First-principles data

r²SCAN+rVV10 gives As1 Rb1 (P2₁2₁2₁, No. 19) a formation energy per atom of -0.6 eV atom⁻¹.
DFT (r2SCAN) gives Ba1 Eu1 Li1 O3 (Cmcm, No. 63) a formation energy per atom of -2.7 eV atom⁻¹.
DFT (r2SCAN) predicts that Al3 Cu1 Ge2 Zr3 (P6̄2m, No. 189) has a formation energy per atom of -0.6 eV atom⁻¹.
r²SCAN+U predicts that Ir1 Ni2 O6 Zn1 (R3, No. 146) has a formation energy per atom of -1.1 eV atom⁻¹.
r²SCAN+U predicts that Co1 La2 O6 Sn1 (P2₁/c, No. 14) has a formation energy per atom of -2.8 eV atom⁻¹.
DFT (r2SCAN) predicts that Fe6 Pd1 Pt3 (P2₁/m, No. 11) has a formation energy per atom of -0.2 eV atom⁻¹.
r²SCAN+U gives CuHg2NiF8 (P-1) a formation energy per atom of -1.8 eV atom⁻¹.
r²SCAN+U predicts that Cl8 Li2 Mn3 (Cmce, No. 64) has a formation energy per atom of -1.8 eV atom⁻¹.
r²SCAN+rVV10 predicts that Ni1 Te1 Y3 (C2/m, No. 12) has a formation energy per atom of -0.8 eV atom⁻¹.
r²SCAN+rVV10 predicts that Au2 S3 Si1 (Pnnm, No. 58) has a formation energy per atom of -0.3 eV atom⁻¹.
DFT (r2SCAN) predicts that Bi1 Ru1 Se1 (P2₁/c, No. 14) has a formation energy per atom of -0.3 eV atom⁻¹.
DFT (r2SCAN) gives Pd1 Pt1 Y2 (P2₁/m, No. 11) a formation energy per atom of -1.1 eV atom⁻¹.
DFT (r2SCAN) predicts that Sc3Mg5 (Im-3m) has a formation energy per atom of 0.0 eV atom⁻¹.
Experimentally, K2GeF6 (P-3m1) has a formation enthalpy of -2603 kJ/mol (298 K). DFT (r2SCAN) gives hexagonal K₂GeF₆ (P6₃mc, No. 186) a formation energy per atom of -3.0 eV atom⁻¹.
DFT (r2SCAN) predicts that La2Ag4Al3Sn (P-4m2) has a formation energy per atom of -0.4 eV atom⁻¹.
DFT (r2SCAN) predicts that Ge4 Ir1 Pd3 Sc2 (P4̄m2, No. 115) has a formation energy per atom of -0.6 eV atom⁻¹.
DFT (r2SCAN) predicts that La3InSn3 (C2/m) has a formation energy per atom of -0.8 eV atom⁻¹.
DFT (r2SCAN) gives Cu17 Mg7 O24 (Pmm2, No. 25) a formation energy per atom of -1.4 eV atom⁻¹.
r²SCAN+rVV10 gives C₁₄H₁₁NO₄S (P1̄, No. 2) a formation energy per atom of -0.2 eV atom⁻¹.
r²SCAN+rVV10 predicts that C12H12Cl2CuN8O8 (C2/m) has a formation energy per atom of -0.1 eV atom⁻¹.
r²SCAN+U gives Ac1 In1 O6 Pu1 (P3̄1c, No. 163) a formation energy per atom of -2.7 eV atom⁻¹.
DFT (r2SCAN) predicts that Cr1 Fe1 N2 (I4̄2d, No. 122) has a formation energy per atom of -0.4 eV atom⁻¹.
DFT (r2SCAN) predicts that Sr2CaRh2 (Immm) has a formation energy per atom of -0.2 eV atom⁻¹.
DFT (r2SCAN) gives Cs3 F9 La1 Na2 (P3̄m1, No. 164) a formation energy per atom of -3.1 eV atom⁻¹.
DFT (r2SCAN) gives Hf2Pd2Ge (P4/mbm) a formation energy per atom of -0.6 eV atom⁻¹.
r²SCAN+U+rVV10 predicts that Ca1 Fe2 I8 Rb1 (P1, No. 1) has a formation energy per atom of -0.9 eV atom⁻¹.
DFT (r2SCAN) predicts that Ca4 La1 Mg5 (P4/mmm, No. 123) has a formation energy per atom of -0.1 eV atom⁻¹.
DFT (r2SCAN) predicts that Al1 C2 Ge1 Ti4 (P6̄m2, No. 187) has a formation energy per atom of -0.8 eV atom⁻¹.
DFT (r2SCAN) gives Ag3 Pd3 Pt2 (Immm, No. 71) a formation energy per atom of 0.0 eV atom⁻¹.
DFT (r2SCAN) gives Al4 Co1 Cu1 Y2 (Amm2, No. 38) a formation energy per atom of -0.5 eV atom⁻¹.
r²SCAN+U gives Cr1 F4 Na1 (P2₁/c, No. 14) a formation energy per atom of -3.1 eV atom⁻¹.
DFT (r2SCAN) predicts that Cu3 Hf1 Li1 Se4 (P4̄3m, No. 215) has a formation energy per atom of -0.8 eV atom⁻¹.